In4Ga3PAs6 (#160), -1% strain applied along the [0001] axis by r2SCAN meta-GGA => elastic strain energy 0.989 meV atom⁻¹, uniaxial tensile stress (negative in compression) -1.199 GPa
ordered Ga0.5Al0.5N (#156), -2% (0001) biaxial strain by DFT (PBEsol) => hole eff. mass (directional harmonic avg.) 0.664 m₀, elastic strain energy 12.84 meV atom⁻¹, mean biaxial stress (tension positive) -9.572 GPa